Calculated properties

According to DFT-r2SCAN, γ-BiB3O6 has an electron effective mass along the b axis of 2.2 m_0, an electron effective mass along [101] of 2.5 m_0 and an effective electron mass at 28° to the [10−1] direction of 5.5 m_0. At the DFT-r2SCAN level, monoclinic NiCr2Se4 (C2/m) shows a mean Bader charge on nickel atoms of 0.70 e, a mean Bader charge on chromium atoms of 1.24 e and a mean Bader charge on selenium atoms of -0.80 e. At the r2SCAN+rVV10 level, orthorhombic C2H8Br2CdN4S2 (Pnma) shows a formation energy per atom of -0.4 eV per atom. At the r2SCAN+rVV10 level, triclinic C10H8BiCl3N2 (P-1) shows a Bi-site Vzz of 16.7 ×10²¹ V/m², an asymmetry parameter η of the Bi EFG tensor of 0.55, a magnitude of CQ(Bi) of 170 MHz and a highest zero-field quadrupole resonance frequency of the Bi nuclei of 27.7 MHz. According to DFT-r2SCAN, monoclinic Nd3IrO7 (Pm) has an Ir-site m_spin magnitude (incl. SOC, excl. 4f moments) of 0.71 μB. At the DFT-r2SCAN level, tetragonal ordered Sr0.25Ca0.75Au (P4/mmm) shows a L* of 68, a CIELAB a* (+ red, − green) of 21, a b* value of 0.00 and a chroma in the CIE L*a*b* colour space of 21. According to r2SCAN+rVV10, rhombohedral C8H12FeK2N12 (R-3) has a mean K Bader volume of 21.2 Å^3, a mean Fe Bader volume of 7.8 Å^3, a mean C Bader volume of 8.4 Å^3, a mean N Bader volume of 20.7 Å^3 and a mean H Bader volume of 2.9 Å^3. At the DFT-r2SCAN level, Ti5Ru4Rh (P4/mmm) shows a Drude plasma frequency of 3.81 eV, a root mean square (RMS) electron velocity on the Fermi surface of 4.50 ×10⁵ m/s, a λ × ρ0 of 16.2 ×10⁻¹⁶ Ω m², a minimum plasma frequency of 3.17 eV, a largest principal plasma frequency of 4.09 eV and a ρλ product along the best axis of 13.8 ×10⁻¹⁶ Ω m². According to r2SCAN+U+rVV10, C3H11MnNO8P2 (P-1) has a mean Bader charge on nitrogen atoms of -1.14 e, a mean Bader charge on hydrogen atoms of 0.39 e, a mean Bader charge on manganese atoms of 1.61 e, a mean Bader charge on carbon atoms of -0.12 e, a mean Bader charge on phosphorus atoms of 3.63 e and a mean Bader charge on oxygen atoms of -1.46 e. At the DFT-HSE06 level, trigonal Cs2Pb2Si2O7 (P-3m1) shows a calculated bandgap of 4.5 eV. At the DFT-r2SCAN level, Ba3Pd3Zn (Cmcm) shows a shortest Pd–Zn distance of 2.64 Å, a first-neighbor distance r(Pd–Pd) of 2.82 Å and a shortest Ba–Pd distance of 3.16 Å. At the DFT-r2SCAN level, Sr8PtSi2O14 (C2) shows a mean Bader charge on strontium atoms of 1.61 e, a mean Bader charge on platinum atoms of 1.44 e, a mean Bader charge on silicon atoms of 3.28 e and a mean Bader charge on oxygen atoms of -1.49 e.